Simulation summary

Within r²SCAN on r²SCAN+rVV10 geometries, a Pca2_1 Hf₀.₅Zr₀.₅O₂ (100) slab in vacuum (6 cation layers) (polar axis c, Hf and Zr in alternate planes, 1×2 cell, bare, doped with 1 Sr for Hf and 1 O vacancy per 51 Å² cell, dopants in the outermost cation layer at the face with the lower vacuum level before doping) (remark: the same calculation in r2SCAN+rVV10 missed its lab check) is found to have a segregation energy from the film's middle (negative if favorable) of -1.914 eV per Sr.

Within one-shot HSE06 on r²SCAN+rVV10 orbitals and geometries, an unsupported 6-cation-layer ZrO₂ (-111) slab cleaved from the monoclinic P21/c phase (bare, doped with 1 Sr for Zr and 1 O vacancy per 44 Å² cell, dopants in the outermost cation layer) (remark: the same calculation in r2SCAN+rVV10 missed its lab check) is found to have a segregation energy from the film's middle (negative if favorable) of -2.390 eV per Sr.